Calculated properties

## MgNi₂AsO₆ in P1
r2SCAN+U results
phonon cut-off frequency ν_max: 724 1/cm
frequency of the uppermost LO branch as q → 0: 723 1/cm
⟨ω_ph⟩: 410 1/cm
Debye temperature Θ_D based on the mean phonon frequency ⟨ω⟩: 787 K
largest gap in the phonon spectrum: 0 1/cm
energy of zero-point lattice vibrations: 76.3 meV per atom

## YBO2Te in Cmc21
r2SCAN results
phonon cut-off frequency ν_max: 1566 1/cm
frequency of the uppermost LO branch as q → 0: 1566 1/cm
⟨ω_ph⟩: 446 1/cm
Debye temperature Θ_D based on the mean phonon frequency ⟨ω⟩: 856 K
largest gap in the phonon spectrum: 130 1/cm
energy of zero-point lattice vibrations: 83.0 meV per atom

## Cu2HgGeSe2S2 in C2
r2SCAN results
remark: may be too low, without LO-TO splitting
phonon cut-off frequency ν_max: 361 1/cm

## thallium gallium telluride in I4/mcm
r2SCAN+rVV10 results
phonon cut-off frequency ν_max: 227 1/cm
⟨ω_ph⟩: 96 1/cm
Debye temperature Θ_D based on the mean phonon frequency ⟨ω⟩: 185 K
largest gap in the phonon spectrum: 28 1/cm
energy of zero-point lattice vibrations: 17.9 meV per atom
heat capacity per unit mass at constant volume and 298 K: 0.184 J g⁻¹ K⁻¹
experiment: Debye temperature = 155 K (TlSe type)

## B₁₃N₂ in C2/m
r2SCAN results
phonon cut-off frequency ν_max: 1302 1/cm
⟨ω_ph⟩: 727 1/cm
Debye temperature Θ_D based on the mean phonon frequency ⟨ω⟩: 1395 K
largest gap in the phonon spectrum: 160 1/cm
energy of zero-point lattice vibrations: 135.3 meV per atom
heat capacity per unit mass at constant volume and 298 K: 0.941 J g⁻¹ K⁻¹

## FeIr₃ in Pm-3m
r2SCAN results
phonon cut-off frequency ν_max: 231 1/cm
⟨ω_ph⟩: 147 1/cm
Debye temperature Θ_D based on the mean phonon frequency ⟨ω⟩: 283 K
largest gap in the phonon spectrum: 0 1/cm
energy of zero-point lattice vibrations: 27.4 meV per atom
heat capacity per unit mass at constant volume and 298 K: 0.151 J g⁻¹ K⁻¹

## MgGa₂SiAs₄ in I-42m
r2SCAN results
phonon cut-off frequency ν_max: 401 1/cm
frequency of the uppermost LO branch as q → 0: 397 1/cm
⟨ω_ph⟩: 205 1/cm
Debye temperature Θ_D based on the mean phonon frequency ⟨ω⟩: 394 K
largest gap in the phonon spectrum: 55 1/cm
energy of zero-point lattice vibrations: 38.2 meV per atom

## PrLuO₃ in Pnma
r2SCAN results
phonon cut-off frequency ν_max: 639 1/cm
⟨ω_ph⟩: 285 1/cm
Debye temperature Θ_D based on the mean phonon frequency ⟨ω⟩: 546 K
largest gap in the phonon spectrum: 40 1/cm
energy of zero-point lattice vibrations: 52.9 meV per atom
heat capacity per unit mass at constant volume and 298 K: 0.285 J g⁻¹ K⁻¹

## Cr₃SnN in P-4m2
r2SCAN results
phonon cut-off frequency ν_max: 597 1/cm
⟨ω_ph⟩: 235 1/cm
Debye temperature Θ_D based on the mean phonon frequency ⟨ω⟩: 451 K
largest gap in the phonon spectrum: 121 1/cm
energy of zero-point lattice vibrations: 43.7 meV per atom
heat capacity per unit mass at constant volume and 298 K: 0.379 J g⁻¹ K⁻¹

## hafnium tetrafluoride in C2/c
r2SCAN results
phonon cut-off frequency ν_max: 688 1/cm
frequency of the uppermost LO branch as q → 0: 688 1/cm
⟨ω_ph⟩: 298 1/cm
Debye temperature Θ_D based on the mean phonon frequency ⟨ω⟩: 571 K
largest gap in the phonon spectrum: 72 1/cm
energy of zero-point lattice vibrations: 55.3 meV per atom

## vacancy-ordered double perovskite cesium tellurium bromide
r2SCAN+rVV10 results
phonon cut-off frequency ν_max: 220 1/cm
frequency of the uppermost LO branch as q → 0: 220 1/cm
⟨ω_ph⟩: 85 1/cm
Debye temperature Θ_D based on the mean phonon frequency ⟨ω⟩: 164 K
largest gap in the phonon spectrum: 56 1/cm
energy of zero-point lattice vibrations: 15.9 meV per atom

## CrSnSbO6 in P42nm
r2SCAN+U results
phonon cut-off frequency ν_max: 785 1/cm
⟨ω_ph⟩: 411 1/cm
Debye temperature Θ_D based on the mean phonon frequency ⟨ω⟩: 788 K
largest gap in the phonon spectrum: 89 1/cm
energy of zero-point lattice vibrations: 76.4 meV per atom
heat capacity per unit mass at constant volume and 298 K: 0.413 J g⁻¹ K⁻¹

## Mg(XeF₂)₂(AsF₆)₂ in Pbam
r2SCAN+rVV10 results
phonon cut-off frequency ν_max: 761 1/cm
frequency of the uppermost LO branch as q → 0: 761 1/cm
⟨ω_ph⟩: 312 1/cm
Debye temperature Θ_D based on the mean phonon frequency ⟨ω⟩: 598 K
largest gap in the phonon spectrum: 62 1/cm
energy of zero-point lattice vibrations: 58.0 meV per atom

## YBi(PO₄)₂ in I-4m2
r2SCAN results
phonon cut-off frequency ν_max: 1167 1/cm
frequency of the uppermost LO branch as q → 0: 1167 1/cm
⟨ω_ph⟩: 460 1/cm
Debye temperature Θ_D based on the mean phonon frequency ⟨ω⟩: 882 K
largest gap in the phonon spectrum: 298 1/cm
energy of zero-point lattice vibrations: 85.5 meV per atom

## bismuth diselenide in C2/m
r2SCAN+rVV10 results
phonon cut-off frequency ν_max: 266 1/cm
⟨ω_ph⟩: 112 1/cm
Debye temperature Θ_D based on the mean phonon frequency ⟨ω⟩: 215 K
largest gap in the phonon spectrum: 63 1/cm
energy of zero-point lattice vibrations: 20.8 meV per atom
heat capacity per unit mass at constant volume and 298 K: 0.198 J g⁻¹ K⁻¹

## SnSbF₅ in Pbcm
r2SCAN+rVV10 results
phonon cut-off frequency ν_max: 564 1/cm
frequency of the uppermost LO branch as q → 0: 564 1/cm
⟨ω_ph⟩: 213 1/cm
Debye temperature Θ_D based on the mean phonon frequency ⟨ω⟩: 409 K
largest gap in the phonon spectrum: 12 1/cm
energy of zero-point lattice vibrations: 39.7 meV per atom

## C₆H₄N₁₀S₂Zn in C2/c
r2SCAN+rVV10 results
phonon cut-off frequency ν_max: 3267 1/cm
frequency of the uppermost LO branch as q → 0: 3267 1/cm
⟨ω_ph⟩: 839 1/cm
Debye temperature Θ_D based on the mean phonon frequency ⟨ω⟩: 1610 K
largest gap in the phonon spectrum: 1046 1/cm
energy of zero-point lattice vibrations: 156.0 meV per atom

## Ba₂Ca₂P₂O in I4/mmm
r2SCAN+rVV10 results
phonon cut-off frequency ν_max: 441 1/cm
frequency of the uppermost LO branch as q → 0: 411 1/cm
⟨ω_ph⟩: 183 1/cm
Debye temperature Θ_D based on the mean phonon frequency ⟨ω⟩: 351 K
largest gap in the phonon spectrum: 14 1/cm
energy of zero-point lattice vibrations: 34.1 meV per atom

## BaSrAg₂P₂ in P-3m1
r2SCAN+rVV10 results
phonon cut-off frequency ν_max: 288 1/cm
frequency of the uppermost LO branch as q → 0: 271 1/cm
⟨ω_ph⟩: 138 1/cm
Debye temperature Θ_D based on the mean phonon frequency ⟨ω⟩: 265 K
largest gap in the phonon spectrum: 10 1/cm
energy of zero-point lattice vibrations: 25.7 meV per atom

## Sc₃O₃(PO₄) in R3m
r2SCAN results
remark: has imaginary modes
phonon cut-off frequency ν_max: 1131 1/cm
frequency of the uppermost LO branch as q → 0: 1131 1/cm

## MgV₂O₄ in Cm
r2SCAN+U results
phonon cut-off frequency ν_max: 726 1/cm
frequency of the uppermost LO branch as q → 0: 723 1/cm
⟨ω_ph⟩: 388 1/cm
Debye temperature Θ_D based on the mean phonon frequency ⟨ω⟩: 745 K
largest gap in the phonon spectrum: 0 1/cm
energy of zero-point lattice vibrations: 72.2 meV per atom

## TeSeF in P-1
r2SCAN+rVV10 results
remark: may be too low, without LO-TO splitting
phonon cut-off frequency ν_max: 347 1/cm

## ZnSiP in Cm
r2SCAN+rVV10 results
remark: may be too low, without LO-TO splitting
phonon cut-off frequency ν_max: 491 1/cm

## SnAs₄Te₇ in P-3m1
r2SCAN+rVV10 results
remark: has imaginary modes; may be too low, without LO-TO splitting
phonon cut-off frequency ν_max: 198 1/cm

## AgCuHgSiSe4 in I-4
r2SCAN results
remark: may be too low, without LO-TO splitting
phonon cut-off frequency ν_max: 413 1/cm

## CaNb₂F₁₂ in C2
r2SCAN+rVV10 results
phonon cut-off frequency ν_max: 758 1/cm
frequency of the uppermost LO branch as q → 0: 755 1/cm
⟨ω_ph⟩: 293 1/cm
Debye temperature Θ_D based on the mean phonon frequency ⟨ω⟩: 562 K
largest gap in the phonon spectrum: 111 1/cm
energy of zero-point lattice vibrations: 54.5 meV per atom

## Rb2WBr6 in C2/m
r2SCAN+U+rVV10 results
phonon cut-off frequency ν_max: 235 1/cm
frequency of the uppermost LO branch as q → 0: 232 1/cm
⟨ω_ph⟩: 96 1/cm
Debye temperature Θ_D based on the mean phonon frequency ⟨ω⟩: 185 K
largest gap in the phonon spectrum: 19 1/cm
energy of zero-point lattice vibrations: 17.9 meV per atom

## Ba₄ZrAs₄ in P4₂/nmc
r2SCAN+rVV10 results
phonon cut-off frequency ν_max: 269 1/cm
frequency of the uppermost LO branch as q → 0: 269 1/cm
⟨ω_ph⟩: 111 1/cm
Debye temperature Θ_D based on the mean phonon frequency ⟨ω⟩: 212 K
largest gap in the phonon spectrum: 70 1/cm
energy of zero-point lattice vibrations: 20.6 meV per atom

## yttrium metaphosphate in C222₁
r2SCAN results
phonon cut-off frequency ν_max: 1377 1/cm
frequency of the uppermost LO branch as q → 0: 1371 1/cm
⟨ω_ph⟩: 529 1/cm
Debye temperature Θ_D based on the mean phonon frequency ⟨ω⟩: 1015 K
largest gap in the phonon spectrum: 130 1/cm
energy of zero-point lattice vibrations: 98.4 meV per atom

## SrSnTe2 in R-3m
r2SCAN+rVV10 results
phonon cut-off frequency ν_max: 160 1/cm
frequency of the uppermost LO branch as q → 0: 160 1/cm
⟨ω_ph⟩: 86 1/cm
Debye temperature Θ_D based on the mean phonon frequency ⟨ω⟩: 165 K
largest gap in the phonon spectrum: 0 1/cm
energy of zero-point lattice vibrations: 16.0 meV per atom

## erbium disilicate in P2₁/c
r2SCAN results
phonon cut-off frequency ν_max: 1163 1/cm
frequency of the uppermost LO branch as q → 0: 1163 1/cm
⟨ω_ph⟩: 448 1/cm
Debye temperature Θ_D based on the mean phonon frequency ⟨ω⟩: 860 K
largest gap in the phonon spectrum: 159 1/cm
energy of zero-point lattice vibrations: 83.4 meV per atom

## Ge₂SbSe₃ in P2₁/m
r2SCAN+rVV10 results
phonon cut-off frequency ν_max: 260 1/cm
⟨ω_ph⟩: 128 1/cm
Debye temperature Θ_D based on the mean phonon frequency ⟨ω⟩: 246 K
largest gap in the phonon spectrum: 0 1/cm
energy of zero-point lattice vibrations: 23.8 meV per atom
heat capacity per unit mass at constant volume and 298 K: 0.285 J g⁻¹ K⁻¹